{"compound": "h-BN", "space_group": "P63/mmc", "system": "N-site vacancy next to Mg at the B position, at the measured lattice, charge +1, spin 1/2, about Cs symmetry, nucleus: N with 3 B at 1.44 to 1.45 Å, 2.45 Å from the atom with the most spin, mean of 2 alike", "method": "DD-PBE0 on HSE06 geometries", "isotropic part of the nitrogen-14 hyperfine tensor [MHz]": 5.21, "¹⁴N anisotropic hyperfine constant b (A∥ = a + 2b) [MHz]": 1.65, "e²Qq/h (¹⁴N) [MHz]": 0.28, "net unpaired spin inside the atomic Voronoi polyhedron [electrons]": 0.026}
{"compound": "alpha-GaN", "system": "Ga-site vacancy next to Be at the Ga position, charge -2, spin 1, about C1 symmetry, nucleus: N with 3 Ga at 1.92 to 1.93 Å, 3.63 Å from the atom with the most spin", "method": "DD-PBE0 on HSE06 geometries", "isotropic part of the nitrogen-14 hyperfine tensor [MHz]": 16.8, "¹⁴N anisotropic hyperfine constant b (A∥ = a + 2b) [MHz]": 18.6, "e²Qq/h (¹⁴N) [MHz]": 3.85, "net unpaired spin inside the atomic Voronoi polyhedron [electrons]": 0.809}
{"compound": "wurtzite AlN", "space_group": "P63mc", "system": "Si on Al's site next to Ti on Al's site, charge 0, spin 1, about C1 symmetry, nucleus: N with 3 Al at 1.84 to 1.85 Å and 1 Ti at 2.18 Å, 2.18 Å from the atom with the most spin", "method": "hybrid DFT (HSE06)", "isotropic part of the nitrogen-14 hyperfine tensor [MHz]": -2.48, "¹⁴N anisotropic hyperfine constant b (A∥ = a + 2b) [MHz]": 0.25, "e²Qq/h (¹⁴N) [MHz]": -0.28, "asymmetry parameter η": 0.56, "net unpaired spin inside the atomic Voronoi polyhedron [electrons]": 0.039, "site-projected net spin of s character (PAW sphere) [electrons]": -0.002}